Within PBEsol, B at the Rh/SiO₂ coincidence phase boundary, (111) plane of Rh against the O-terminated (0001) plane of α-quartz SiO₂ (0.81 nm² of interface per solute atom, surface cell ratio 13:4, relative rotation 13.9°, residual SiO₂ strain -1.5% / -1.5%) (remark: not checked against measurements; an idealized interface, with no sites tried inside the SiO2) is found to have a solute trapping energy at the most stable trap site relative to an interstitial site in bulk Rh, negative if trapped of -3.02 eV.